Computed values

With rev-vdW-DF2, we obtain for Ti(CH₂)Cl₃* → TiCl₃* + CH₂* on Si/Ti-terminated Ti₅Si₃(0001) (remark: the program warned about an electronic state) a length of the breaking Ti-C bond in the transition state of 2.77 Å, a ν‡ (magnitude of the imaginary frequency, fixed slab) of 47 cm-1, a Bader charge on the adsorbate in the transition state (net) of -1.29 e and a ZPE correction to the forward barrier of 0.00 eV.